a free-standing (001) film of 3 cation layers cut from polar orthorhombic (Pca21) ZrO2 (polar axis c, 1×2 cell, with 1 × (O²⁻ added on the positive face and O²⁻ taken off on the negative face) per 53 Å² cell) was studied in r2SCAN+rVV10 (remark: not checked against measurements; it may have no barrier to the lower form; only metastable), where its σ_surf along the 5.06 Å cell vector (tension-positive convention) equals -0.32 N/m, its τ⊥ (surface stress normal to the 5.06 Å cell edge, tension positive) equals 0.82 N/m and its magnitude of the surface shear stress along the 5.06 Å cell edge equals 0.36 N/m.
loss of one F atom from adsorbed SiHF3 to the surface, forming SiHF2* and F*, on Si-terminated TiSi2 (C54) (111) was studied in optB88-vdW//rev-vdW-DF2 (remark: the same calculation in rev-vdW-DF2 missed its lab check; a pose with a barely broken bond is lower; a lower path, on which other bonds change too, may exist), where its forward activation barrier from the adsorbed reactant equals 1.10 eV.
Within rev-vdW-DF2, a 180°-twisted (antiparallel) PtS2 bilayer whose stacking slides from AbC AcB to AbC BaC (anion sites in capitals, lowest plane first, at a biaxial strain of -4%) (remark: not checked against measurements) is found to have a lattice constant (fixed at the monolayer value under this strain) of 3.405 Å, a change in the vacuum-to-vacuum electric potential difference, top minus bottom of -181.9 mV, a switchable P_2D (half the absolute change in vertical dipole per area) of 0.805 pC/m, a single-layer 2D elastic constant C11 of 91.7 N/m and a single-layer 2D elastic constant C12 of 32.5 N/m.
the surface reaction Si2H6* → SiH3SiH2* + H* on the Si-terminated IrSi(011) surface (axes b < a < c) was studied in harmonic transition-state theory on r2SCAN+rVV10//rev-vdW-DF2 (remark: the same calculation in rev-vdW-DF2 missed its lab check on barriers; an adsorbate has partly split; it probably has a faster way to split), where its log10 kb (s⁻¹ per site, unit coverages) at 300 °C equals -9.1.
Randomly placed P atoms on W sites in cubic wolfram (W) (No. 229) (mean over directions with stationary atoms, 3.0 defects for every 100 sites of the host lattice) was studied in r2SCAN + Kubo-Greenwood on PBEsol geometries (remark: not checked against measurements; spin-orbit coupling, which is left out, would probably raise it), where its ρ_res equals 31.9 μΩ-cm and its specific residual resistivity of the defects ρ0/c equals 11 μΩ cm per % of sites.
A Zn atom (bonded to 4 O; 3.92 Å from the defect) at an O vacancy (charge +2; the missing O was bonded to 1 In and 2 Ga; nearest metals Ga at 2.1 Å, In at 2.2 Å, Ga at 2.4 Å, Zn at 3.0 Å and Ga at 3.0 Å) in amorphous InGaZnO4 cooled from the melt at 270 K/ps was studied in r²SCAN (remark: such values missed their lab check; a learned potential made the glass; includes a lasting rearrangement of the glass; the sign means little, as η is near 1), where its ⁶⁷Zn quadrupole coupling constant (C_Q) equals -22.5 MHz and its electric-field-gradient (EFG) asymmetry η equals 0.95.
The removal of one surface atom as RuCl(g) on Ru(0001) precovered with 1/4 ML O in hcp hollow sites (2×2) after adsorption of 11.9 Cl atoms per nm² (1.01 nm² supercell) was studied in RPBE//r2SCAN+rVV10 (remark: not checked against measurements; a rebuilt layer, which a real surface needn't reach; an upper bound), where its lowest removal energy found among the sites, with any ligands supplied by the surface equals 4.21 eV.
Within HISS, an O vacancy near the interface of amorphous HfO2 on amorphous SiO2 (2.7 Å into the amorphous HfO2 from interface 1, total charge 0, reaction: the O vacancy + H2 → 2 H on its cations) (remark: one path at one site in one model; an end point may not be fully relaxed; the path dips below its end; not checked against measurements) is found to have an energy change of the reaction (products minus reactants) of -2.81 eV.
gaseous CoH2Cl⁻ (quartet, anion of: chlorodihydridocobalt) was studied in ωB97X-D3(BJ), where its Co(center)–H(ligand) distance equals 1.649 Å, its Co-Cl internuclear distance equals 2.282 Å, its Cl-Co-H bond angle equals 119 ° and its angle between two Co–H bonds equals 120 °.
Within detailed balance with unit sticking on r2SCAN+rVV10//rev-vdW-DF2, CH3NCO adsorbed on the Cu(111) surface (remark: the same calculation in rev-vdW-DF2 missed its lab check on binding energies) is found to have a log10 k_des(200 °C) in s⁻¹ of 10.7, a log10 k_des(300 °C) in s⁻¹ of 11.9 and a log10 k_des(400 °C) in s⁻¹ of 12.7.
Within HSE06 at r2SCAN's lattice, F replacing O in alpha-quartz silicon(IV) oxide (No. 154) (charge -1, C1 symmetry, atom: the defect's F, with 1 Si as neighbours) is found to have a highest single-atom vibrational wavenumber with all other atoms frozen of 542 cm^-1.
Within ωB97X-D3(BJ), gaseous V(NEtMe)4⁺ (singlet, cation of: tetrakis(ethylmethylamido)vanadium) is found to have a V(center)–N(ligand) distance of 1.792 Å, a N-V-N bond angle (min.) of 108 ° and a largest N–V–N bond angle of 112 °.
SiCl2 adsorbed on Cl-terminated Si(100)-(2×1) with one Cl per dimer atom (molecularly adsorbed at 0.85 per nm²) was studied in r2SCAN+rVV10 (remark: at best metastable, as a reacted form is lower in r2SCAN+rVV10), where its E_def,surf equals 0.00 eV, its ΔE_def of the adsorbate equals 0.00 eV, its interaction energy of the deformed adsorbate and surface equals -0.28 eV, its change in nonlocal dispersion energy on adsorption equals -0.18 eV, its change in zero-point energy upon adsorption equals 0.01 eV and its highest harmonic vibrational frequency of the adsorbate equals 497 cm^-1.
Within r2SCAN+rVV10 with PBEsol's Born charges and ε∞, SrZrO3 (perovskite) ((111) film biaxially strained by +2%, P21/c structure, pseudo-cubic cell with a ≤ b ≤ c, single domain, clamped at constant strain, 0 K) (remark: not checked against measurements) is found to have an out-of-plane dielectric constant between fields of ±1 MV/cm of 35.0, a field-induced polarization perpendicular to the film at 1 MV/cm of 3.01 μC/cm² and an energy stored per unit volume at a through-thickness field of 1 MV/cm of 1.50 J/cm³.
Rh_4 cluster on the clean m-HfO2(-111) surface (lowest-energy structure found, unreacted with the surface) was studied in rev-vdW-DF2 (remark: the same calculation in r2SCAN+rVV10 missed its lab check), where its E/atom above the bulk metal equals 2.07 eV, its binding energy per atom relative to free atoms (positive = bound) equals 4.04 eV and its reaction energy for dissociation into adsorbed fragments of 2 and 2 atoms equals 1.70 eV.
Within scalar-relativistic LDA, the beryllium–potassium neutral-atom pair in isolation (lowest-lying state found, unrestricted orbitals) (remark: unlike r2SCAN's) is found to have a number of spin-up minus spin-down electrons with the atoms 0.4 Å apart of 1, a number of spin-up minus spin-down electrons with the atoms 0.7 Å apart of 1, a number of spin-up minus spin-down electrons with the atoms 1.1 Å apart of 1, a number of spin-up minus spin-down electrons with the atoms 1.2 Å apart of 1, a number of spin-up minus spin-down electrons with the atoms 1.3 Å apart of 1 and a number of spin-up minus spin-down electrons with the atoms 1.4 Å apart of 1.
Within r2SCAN-D4/SMD//B3LYP-D4, the aqueous cleavage of the Si-O bond of SiF3-OSO2OH (a cluster model of SiO2 in sulfuric acid) by acid hydrolysis with H3O⁺ (with 3 extra explicit water molecules and 1 M etchant, via an associative route) (remark: this method missed its lab check; probably too high, as the hydronium must stay beside the bond) is found to have a ΔG(separated reactants → reactant complex) at 25 °C of -12.7 kJ/mol, a relative Gibbs energy of TS1 (Si-O formation, 25 °C, separated reactants taken as zero) of 11.0 kJ/mol, a free energy of intermediate 1 (adduct) at 25 °C with respect to the separated reactants of 8.7 kJ/mol, a free energy of intermediate 2 (an adduct) with respect to the isolated reactants at 25 °C of -7.3 kJ/mol, a Gibbs energy ΔG at 25 °C of the third TS referenced to the separated reactants (Si–O bond rupture accompanied by 2 hydrogen transfers) of 11.1 kJ/mol and a Gibbs energy ΔG at 25 °C of the third intermediate (an adduct) referenced to infinitely separated reactants of 4.2 kJ/mol.
the gas-phase reaction GeH3(NiPr2) → GeH3(NHiPr) + propene was studied in transition-state theory on CCSD(T)//PBE0-D3(BJ) (remark: not checked against measurements), where its log10 of the high-pressure-limit rate constant in s⁻¹ at 200 °C equals -16.5, its log10 of the high-pressure-limit rate constant in s⁻¹ at 300 °C equals -11.3 and its log10 of the high-pressure-limit rate constant in s⁻¹ at 400 °C equals -7.6.
the gas-phase oxidative addition NbCp(CO)3 + Si2H6 → Nb(SiH3)2Cp(CO)3 was studied in r2SCAN-D4//ωB97X-D3(BJ) (remark: the same calculation in ωB97M-V missed its lab check on activation energies), where its ΔH‡ (298 K, singlet path, vs. separated reactants) equals -24.7 kJ/mol.
Within r²SCAN, H interstitial in 1:1:2 (In:Ga:Zn) amorphous In-Ga-Zn oxide (total charge +1, hydroxyl with metal–O distances 1.95 Å (Ga), 2.01 Å (Zn), 2.35 Å (In), H lying 1.9 Å from the nearest other O) (remark: a learned potential made the glass; this method's wavenumbers just missed their lab check) is found to have a harmonic vibrational frequency of the O-H stretch of 3415 cm^-1, a length of the O–H bond of 0.981 Å and a net charge on H by Bader partitioning of 0.61 e.
W on Si's site in 4H-SiC (P63mc) (4H polytype, charge +1, spin 1/2, on the quasi-cubic site of Si, about Cs symmetry, nucleus: Si with 4 C at 1.87 to 1.88 Å, 3.14 Å from the atom with the most spin, mean of 2 alike) was studied in DD-PBE0 on HSE06 geometries (remark: the isotropic part lacks core polarization), where its ²⁹Si isotropic hyperfine coupling constant equals -58.1 MHz and its ²⁹Si anisotropic hyperfine parameter b (with A∥ = a + 2b) equals -3.92 MHz.
Within RPBE//rev-vdW-DF2, the surface reaction AlHF2_ads → AlHF_ads + F_ads on single-crystal Mo(110) is found to have an ETS relative to the gas-phase reactant of -1.22 eV.
SiC surface species on an WSi2(112) slab (tetragonal, Si-terminated) was studied in rev-vdW-DF2 (remark: this method missed its lab check; the surface itself rearranges), where its E_form (ref. CH4(g), SiH4(g), H2(g)) equals 1.26 eV.
Within GGA-PBEsol, Sb substituting for Si at the (011) twin boundary in MnP-type NiSi (one solute atom per 0.66 nm²) (remark: not checked against measurements) is found to have an E_seg at the most stable segregation site, relative to a substitutional site in bulk NiSi (negative if bound) of -0.21 eV.